Simulation summary

HSE06 predicts that the point defect Zn_Si in FeCo₂Si [Fm3̄m] (substituted fraction x = 1/8) has an electronic DOS in a window of about ±0.4 eV centered on the Fermi energy of 0.122 states/eV per atom, a near-EF spin polarization of 86.94 %, a total spin magnetic moment of the cell of 46 μ_B and a max. atomic spin moment ms of 3.275 μ_B.

PBEsol predicts that the (0 0 1) surface of TiScSi [P4/nmm] (7.2 Å slab) has an electronic DOS in a window of about ±0.2 eV centered on the Fermi energy of 0.781 states/eV per atom.

HSE06 gives the point defect Ge_Al (site 2 of 3) in Al₂S₃ [R3̄] (substituted fraction x = 1/16) a calculated maximum bandgap in the neighbourhood of the Fermi energy of 1.234 eV, a calculated gap between the highest occupied and lowest unoccupied levels of 0.497 eV, a total spin magnetic moment of the cell of 1 μ_B and a max. atomic spin moment ms of 0.235 μ_B. Measurements on undoped Al2S3 (P61) find a band gap of 4.1 eV.

HSE06 gives the (1 0 0) surface of tetragonal BaO₂ [I4/mmm] (15.1 Å slab) an average nearest-neighbor distance of 1.865 Å, a distance between the top and bottom atomic planes of the slab of 13.27 Å and a shortest nearest-neighbor distance of 1.466 Å.

LDA predicts that the (10-10) surface of MgRh3In2 [P-3m1] (11.6 Å film) has an electronic DOS in a window of about ±0.2 eV centered on the Fermi energy of 0.427 states/eV per atom.

PBEsol predicts that the (112̄0) surface of Cr₄V₃ [R3m] (6.1 Å slab) has a vacuum work function of 4.9 eV.

r2SCAN predicts that Ge₂SbTe₃ [P2₁/m] has an electronic DOS in a window of about ±0.4 eV centered on the Fermi energy of 0.245 states/eV per atom.

vdW-DF-C09 predicts that the point defect B_Si in X1-La₂SiO₅ (substituted fraction x = 1/4) has a total spin magnetic moment of the cell of 1 μ_B and a max. atomic spin moment ms of 0.579 μ_B.

r2SCAN predicts that Mo substituting for Nb in TaNb2C2 [R-3m] (1 in 14) has an a of 3.144 Å, a lattice constant c of 22.46 Å, an average nearest-neighbor distance at the 3-coordinate dopant site of 2.145 Å and a relative variation of the volume per atom of -0.579 %.

PBEsol gives CuPd₆As [I4/mmm] a stiffness matrix element C33 of 218.1 GPa, a stiffness matrix element C44 of 87.68 GPa, a Hill-averaged Poisson ratio of 0.382, a longitudinal wave speed cL in a polycrystal of 4.734 km/s, a transverse acoustic velocity vT in polycrystalline form of 2.069 km/s and an elastic-constant Debye temperature TD of 287.5 K.

r2SCAN predicts that Sn₄TeSe₃ [Pm3̄m] has a formation energy from the elements of -0.3 eV atom⁻¹.

r2SCAN predicts that a (001) thin film of Al₄NiSc₂Si₂ (thickness t ≈ 9 Å (ordered-cell indices), Lu substitution at the outermost Sc sites) has an electronic DOS in a window of about ±0.2 eV centered on the Fermi energy of 0.541 states/eV per atom.

r2SCAN gives the point defect Hf_Mg in wurtzite MgSe (substituted fraction x = 1/24) an a of 4.236 Å, a lattice constant c of 6.807 Å, an average nearest-neighbor distance at the 4-coordinate dopant site of 2.660 Å and a relative variation of the volume per atom of 0.550 %.

r2SCAN predicts that Al₆Ti₄Zr₃Hf [Imm2] has a formation energy from the elements of -0.5 eV atom⁻¹.

HSE06 predicts that the point defect As_S (next to 1 Mn and 2 Ni) in a sheet of NiMnS₄ (substituted fraction x = 1/24) (remark: doubtful) has a calculated maximum bandgap in the neighbourhood of the Fermi energy of 0.328 eV.

PBEsol gives W₄Ti₃HfAs₈ [Cm] a V/N of 17 Å³/atom.